Computed values

When Ga3GeTi4Y4 [No. 107] (constrained to the Y4Ti4Si3Ge lattice) is calculated with GGA-PBEsol (remark: without LO-TO splitting), the highest zone-center phonon frequency is 274 cm⁻¹.